Simulation summary

At the HSE06 level, Na3ScO2(N3)2 in R-3m shows a calculated band gap of 4.9 eV.

At the r2SCAN level, LuYN2 in R-3m shows a calculated band gap of 0.4 eV.

At the DD-r²SCANH level, NaBeP in P4/nmm shows a calculated band gap of 2.6 eV.

At the HSE06 level, Ti2AlN MAX phase shows a calculated band gap of 0.0 eV. In experiments on Ti2AlN (P63/mmc), the band gap is 0 eV (MAX phase, a metal, no gap).

At the r2SCAN level, LaCoGe in P4/nmm shows a calculated band gap of 0.0 eV.

According to HSE06, Li4VO2F3 in P63/mmc has a calculated band gap of 1.6 eV.

At the HSE06 level, CdAs2Te2 in C2221 shows a calculated band gap of 1.3 eV.

At the HSE06 level, BaSbBr in Pnma shows a calculated band gap of 0.0 eV.

At the r2SCAN level, Li3GaAl2O6 in C2/m shows a calculated band gap of 6.2 eV.

At the r2SCAN level, Pb5Ta2O8I4 in P1 shows a calculated band gap of 2.0 eV.

According to HSE06, Hg4CdO5 in C2 has a calculated band gap of 2.2 eV.

At the HSE06 level, KLiF2 in I-42d shows a calculated band gap of 8.9 eV.

At the HSE06 level, TcF4 in Cmce shows a calculated band gap of 3.3 eV.

According to PBE, LiVCo2 in Fm-3m has a calculated band gap of 0.0 eV.

At the HSE06 level, BiCdSe2Br in Pnma shows a calculated band gap of 2.2 eV.

According to r2SCAN, Pb2PdGe2O7 in C2/c has a calculated band gap of 2.1 eV.